DFT results

crystal & case & theory & remark & BDE at 0 K [eV] \\
\hline
the gas-phase dissociation Ir(SiH3)(CO)4 → Ir(SiH3)(CO)3 + CO & - & B2GP-PLYP-D3(BJ)//ωB97X-D3(BJ) & not checked against measurements & 1.30 \\
reaction RuCl(CO)3(g) → RuCl(CO)2(g) + CO(g) & - & B2GP-PLYP-D3(BJ)//ωB97X-D3(BJ) & not checked against measurements & 1.24 \\
cleavage of the TaCl–Cl bond in gas-phase TaCl2 & - & B2GP-PLYP-D3(BJ)//ωB97X-D3(BJ) & not checked against measurements; includes a large, rough spin-orbit shift; a ground state's spin is unsure; spin-contaminated & 5.15 \\
gas-phase dissociation Ga(C5Me5)Me → GaMe + C5Me5 & - & B2GP-PLYP-D3(BJ)//ωB97X-D3(BJ) & not checked against measurements & 1.23 \\
gas-phase dissociation Fe(OH)(Me-amd) → Fe(Me-amd) + OH & Me-amd: N,N'-dimethylacetamidinato & B2GP-PLYP-D3(BJ)//ωB97X-D3(BJ) & not checked against measurements; a ground state's spin is unsure & 4.70 \\
the gas-phase dissociation TaF(OH) → TaF + OH & - & ωB97M-V//ωB97X-D3(BJ) & not checked against measurements; a ground state's spin is unsure & 5.30 \\
cleavage of the AlH2(AsH3)–H bond in gas-phase AlH3(AsH3) & - & r2SCAN-D4//ωB97X-D3(BJ) & not checked against measurements & 3.39 \\
homolytic cleavage of the Re–Cl bond in gaseous ReCl & - & PBE0-D3(BJ)//ωB97X-D3(BJ) & not checked against measurements; includes a large, rough spin-orbit shift; a ground state's spin is unsure & 3.49 \\
gas-phase dissociation SnMeI2 → SnI2 + CH3 & - & ωB97M-V//ωB97X-D3(BJ) & not checked against measurements & 1.14 \\
gas-phase dissociation SiH2(OSiMe3) → SiH(OSiMe3) + H & - & CCSD(T)//ωB97X-D3(BJ) & not checked against measurements & 2.41 \\
gas-phase dissociation AsHEt → AsH + C2H5 & - & PBE0-D3(BJ)//ωB97X-D3(BJ) & not checked against measurements & 2.37 \\
the gas-phase dissociation Hmmp → mmp + H & parent molecule: 1-methoxy-2-methyl-2-propanol, mmp: 1-methoxy-2-methyl-2-propoxyl radical & r2SCAN-D4//ωB97X-D3(BJ) & not checked against measurements & 4.21 \\
gas-phase dissociation HfI(NMe2) → HfI + NMe2 & - & B2GP-PLYP-D3(BJ)//ωB97X-D3(BJ) & not checked against measurements; spin-contaminated & 4.31 \\
gas-phase dissociation ZnEtI → ZnI + C2H5 & - & CCSD(T)//ωB97X-D3(BJ) & not checked against measurements & 2.95 \\
cleavage of the MoCl–Cl bond in gas-phase MoCl2 & - & ωB97M-V//ωB97X-D3(BJ) & not checked against measurements & 3.94 \\
the gas-phase dissociation GeF(NH2) → GeF + NH2 & - & PBE0-D3(BJ)//ωB97X-D3(BJ) & not checked against measurements & 3.79 \\
cleavage of the GeClI2–I bond in gas-phase GeClI3 & - & ωB97M-V//ωB97X-D3(BJ) & not checked against measurements & 2.26 \\
gas-phase dissociation ZrF4(SMe2) → ZrF3(SMe2) + F & - & ωB97M-V//ωB97X-D3(BJ) & not checked against measurements & 6.74 \\
gas-phase dissociation SnCl3(StBu) → SnCl3 + StBu & - & ωB97M-V//ωB97X-D3(BJ) & not checked against measurements & 2.86 \\
gas-phase dissociation RhMe(CO) → Rh(CO) + CH3 & - & B2GP-PLYP-D3(BJ)//ωB97X-D3(BJ) & not checked against measurements & 2.35 \\
cleavage of the MoSF2–F bond in gas-phase MoSF3 & - & ωB97M-V//ωB97X-D3(BJ) & not checked against measurements & 4.57 \\
cleavage of the TeO2Cl–Cl bond in gas-phase TeO2Cl2 & - & ωB97M-V//ωB97X-D3(BJ) & not checked against measurements & 2.19 \\
gas-phase dissociation As(OEt) → As + OEt & - & r2SCAN-D4//ωB97X-D3(BJ) & not checked against measurements; a structure keeps a stray imaginary mode & 2.64 \\
gas-phase dissociation AlMeEt → AlEt + CH3 & - & ωB97M-V//ωB97X-D3(BJ) & not checked against measurements & 1.82 \\
ZnF2 + ZnF2 fragmentation channel of gas-phase (ZnF2)2 & - & ωB97M-V//ωB97X-D3(BJ) & not checked against measurements & 1.31 \\
gas-phase dissociation MoO2(Me-amd) → MoO2 + Me-amd & Me-amd: N,N'-dimethylacetamidinato & PBE0-D3(BJ)//ωB97X-D3(BJ) & not checked against measurements & 5.02 \\
gas-phase dissociation SnCl4(OMe2) → SnCl4 + Me2O & - & r2SCAN-D4//ωB97X-D3(BJ) & not checked against measurements & 0.38 \\
gas-phase fragmentation of Al(SiH3) into atomic aluminum and SiH3 & - & r2SCAN-D4//ωB97X-D3(BJ) & not checked against measurements & 2.21 \\
cleavage of the CrOBr2–Br bond in gas-phase CrOBr3 & - & r2SCAN-D4//ωB97X-D3(BJ) & not checked against measurements & 2.21 \\
cleavage of the RuF–H bond in gas-phase RuHF & - & CCSD(T)//ωB97X-D3(BJ) & not checked against measurements; a ground state's spin is unsure & 2.86 \\
reaction FeI(CO)4(g) → FeI(CO)3(g) + CO(g) & - & PBE0-D3(BJ)//ωB97X-D3(BJ) & not checked against measurements; a ground state's spin is unsure & 1.15 \\
gas-phase dissociation InMe(OSiMe3) → In(OSiMe3) + CH3 & - & PBE0-D3(BJ)//ωB97X-D3(BJ) & not checked against measurements & 0.58 \\